Computed values

[rSCAN] Ba2YTi3O8 (space group P4/mmm) (remark: doubtful: it includes the strain energy of another functional's geometry): ΔH_f = -3.33 eV atom⁻¹
[PBE] SiAs₂O₇ (space group P6₃/m, hexagonal): computed E_gap = 2.92 eV
[PBEsol] inverse perovskite InTi₃N, uniaxial [110] strain of +1.5%: theoretical density = 6.311 g/cm^3, average distance from each atom to its closest neighbor = 2.242 Å, minimum first-shell distance around N = 2.052 Å, longest N bond length in the first coordination shell = 2.090 Å, mean transverse normal strain = -0.621 % [experimental value: unstrained InTi3N (cubic, Pm-3m): density 6.15 g/cm³ (X-ray density)]
[PET-MAD-S 1.6 (machine-learned potential)] AlTaHfC (space group P-3m1, trigonal): compression modulus = 151 GPa
[PBEsol] CoCu3 (space group Cmmm): average DOS within approximately ±0.2 eV of the Fermi level = 0.713 states/eV per atom, average Fermi velocity = 3.901 10⁵ m/s, degree of spin polarisation around E_F = -51.29 %, maximum site-projected spin moment = 1.508 μ_B
[PET-OMat-S (machine-learned potential)] Ru4PdNi3Si4 (space group Pm), -1% uniaxial strain along [010]: volume = 12.6 Å³ per atom
[LDA] AlGaMgSe₄ (space group I-4, tetragonal), under 4 GPa: computed minimum direct band gap = 2.090 eV
[GW (G₀W₀@PBE)] Sc3InN4 (space group Cmmm), -1% uniaxial strain along [001]: computed E_gap = 1.71 eV
[SevenNet-l3i5 (machine-learned potential)] NbScO₄ (space group Cmmm, orthorhombic): ΔH_f = -2.96 eV atom⁻¹
[PBEsol0] Ga₃PAs₂ (space group I-4m2, tetragonal): computed minimum direct band gap = 2.322 eV
[LDA] Pb2Zr2Ni3O8 (space group I4/mmm): total magnetic moment per atom = 0.00 μB per atom
[PBEsol] TaNbBi2 (space group Imm2): compression modulus = 125 GPa
[PBE] Co₂Mn (space group P-3m1, trigonal) (remark: doubtful: it includes the strain energy of another functional's geometry): ΔH_f = 0.19 eV atom⁻¹
[PBEsol] K2LuCuI6 (space group Fm-3m): unit-cell edge length a = 11.45 Å, theoretical density = 4.776 g/cm^3, average distance from each atom to its closest neighbor = 3.059 Å
[LDA] GaBAsSb (space group R3m, rhombohedral): volume = 19.8 Å³ per atom
[PBEsol] Tl₂Pt₁₀AsP (space group Pmmm, orthorhombic), uniaxial [100] strain of -1.6%: unit-cell edge length a = 3.925 Å, unit cell dimension b = 7.141 Å, unit cell dimension c = 8.052 Å, theoretical density = 18.14 g/cm^3, average distance from each atom to its closest neighbor = 2.546 Å, minimum first-shell distance around Pt = 2.415 Å
[PBEsol] Al₆P₄SbAs (space group Pm, monoclinic): theoretical density = 3.014 g/cm^3, average distance from each atom to its closest neighbor = 2.397 Å, unit-cell edge length a = 6.880 Å, unit cell dimension b = 3.972 Å, unit cell dimension c = 9.728 Å, angle β between the conventional lattice vectors a and c = 90.07 degrees
[PBEsol] AuCu3-type Bi₃La (remark: doubtful): average Fermi velocity = 8.153 10⁵ m/s
[r2SCAN] B2 AlCo (space group Pm-3m, cubic), biaxially strained by +1% in the (110) plane, cell otherwise fixed: lowest Γ-point phonon frequency excluding acoustic modes (imaginary reported as negative) = 329.1 1/cm
[LDA] InB2N3 (space group Fmm2): computed E_gap = 1.71 eV
[PET-MAD-S 1.6 (machine-learned potential)] AlN: lowest Γ-point phonon frequency excluding acoustic modes (imaginary reported as negative) = 248.6 1/cm
[PBEsol] WP (space group I4₁md, tetragonal), uniaxial [100] strain of +2%: average DOS within approximately ±0.2 eV of the Fermi level = 0.524 states/eV per atom, average Fermi velocity = 4.861 10⁵ m/s, E_strain = 5.004 meV/atom, σ (uniaxial, tension positive) = 5.707 GPa
[PBEsol] SnSc₂BaO₆ (space group R32, rhombohedral), under 4 GPa: computed minimum direct band gap = 1.308 eV
[LDA] Co3Pt2Ni3 (space group P-4m2): total magnetic moment per atom = 0.89 μB per atom